Calculated properties

Formula & Symmetry & Case & Functional & Remark & Surface energy per unit area [J m-2] \\
\hline
(011̄2)-oriented Ta₂WC₃ surface & R3̄m, no. 166 & - & r2SCAN & - & 2.39 \\
(111)-oriented Y₂BiScS₆ surface & Ibca, no. 73 & - & r2SCAN & - & 0.48 \\
(112̄1)-oriented C14 W₂Co₃Si surface & - & - & r2SCAN & - & 3.01 \\
(331)-oriented sphalerite-type cadmium selenide surface & - & - & r2SCAN+rVV10 & may be polar & 0.64 \\
W3Cu2SiC & Fd-3m & (331) surface & r2SCAN & - & 3.01 \\
(101̄4)-oriented CdInSbTe surface & R3m, no. 160 & - & r2SCAN+rVV10 & - & 0.57 \\
(110)-oriented Ru₂ZrAl surface & Fm3̄m, no. 225 & - & r2SCAN & - & 2.21 \\
(211)-oriented ScTi₂Ru₄Bi surface & I4/mmm, no. 139 & - & PBEsol & - & 2.09 \\
(100)-oriented YBiSc₂(BO₃)₄ surface & P1, no. 1 & - & r2SCAN & - & 0.80 \\
(110)-oriented half-Heusler NbCoSb surface & F4̄3m, no. 216 & - & r2SCAN & - & 1.10 \\
(101)-oriented Sb₃AsS₄Br₃Cl surface & P1, no. 1 & - & r2SCAN+rVV10 & - & 0.19 \\
(100)-oriented BaCaGa₄O₈ surface & Imm2, no. 44 & - & r2SCAN & - & 1.16 \\
(210)-oriented TaGe surface & P2₁3, no. 198 & - & r2SCAN & - & 2.08 \\
(010)-oriented AgCoTe₄ surface & P2₁/c, no. 14 & - & r2SCAN+rVV10 & - & 0.47 \\
ZnH(OH) & P2₁3, no. 198 & (110) facet & r2SCAN & - & 0.22 \\
(100)-oriented Mo₃As surface & Pm3̄n, no. 223 & - & r2SCAN & - & 1.83 \\
(011)-oriented CoBi₃ surface & P2₁/c, no. 14 & - & r2SCAN+rVV10 & - & 0.33 \\
(110)-oriented RuCuAl₂ surface & P4/mmm, no. 123 & - & r2SCAN & - & 1.79 \\
(110)-oriented LaCu₃Ti₄O₁₂ surface & Im3̄, no. 204 & - & r2SCAN & - & 1.25 \\
(0001)-oriented Ti₃W₂Si₃O surface & P6₃/mcm, no. 193 & - & r2SCAN & - & 2.27 \\
beta-ZrSi & Cmcm & (001) surface & r2SCAN & - & 1.86 \\
CdBeS2 & Pna21 & (100) surface & r2SCAN & - & 0.48 \\
(100)-oriented La₄Ge₃ surface & I4̄3d, no. 220 & - & r2SCAN+rVV10 & - & 1.17 \\
(101̄0)-oriented MgTiTa₂N₄ surface & P3̄m1, no. 164 & - & r2SCAN & - & 2.25 \\